crystal, symmetry, system, method, WF [eV]
Au₃In₂Ga₄(101̄0) surface, #164, 7.7 Å thick, DFT (PBEsol), 4.3